Al$_{2}$Pd [Fm-3m] by PBEsol -> mean density of states in a window of roughly ±0.2 eV centred on E$_{F}$ 0.385 states/eV per atom, Fermi velocity averaged over the Fermi surface 10.59 10⁵ m/s
AgSbS$_{2}$ [I4$_{1}$/amd] by PBEsol -> ΔE relative to C2/c 31.35 meV/atom
TaSnTiS$_{6}$ [P3m1] by r2SCAN+D3(BJ) -> formation energy -1.1 eV atom⁻¹
YGeTaO$_{6}$ [P312], (0001) biaxial strain, ε = -3% by HSE06+BSE -> E$_{b}$ (lowest direct exciton) 0.704 eV, lowest bright exciton energy 4.926 eV, strong-absorption onset (α = 10 μm⁻¹) 4.824 eV, reflectance at 589 nm 13.10 %, n at 589 nm 2.135
SnGe$_{2}$SeTe$_{2}$ [I4/mmm] by r2SCAN+rVV10 (remark: doubtful: it includes the strain energy of another functional's geometry) -> formation energy -0.1 eV atom⁻¹
α-MoB$_{2}$ by N12-SX -> calculated bandgap 0.0 eV [experimental value: band gap = 0 eV (hexagonal, metallic, no gap)]
Zn$_{3}$Hg$_{2}$SnSe$_{6}$ [C2] by PBEsol -> mean distance between the selenium site and the 6 closest atoms 2.766 Å
Al$_{2}$Rh$_{4}$MnCr [P4/mmm] by r²SCAN -> lowest q = 0 optical phonon frequency ν$_{opt}$ (minus sign if imaginary) 137.2 cm^-1
GaIn$_{2}$Mg$_{3}$Ba$_{3}$ [P-62m], (11-20) biaxial strain, ε = +2% by LDA -> mean density of states in a window of roughly ±0.2 eV centred on E$_{F}$ 0.898 states/eV per atom
Ga$_{2}$Zn$_{3}$Se$_{6}$ [R3] by r²SCAN -> formation energy -0.8 eV atom⁻¹
WFePt6 [P4/mmm] by HSE06 -> average volume per atom 15 Å³ per atom
1T-ZrTe$_{2}$ [P-3m1], uniaxially strained by -1% along [11-20] by r²SCAN -> calculated bandgap 0.0 eV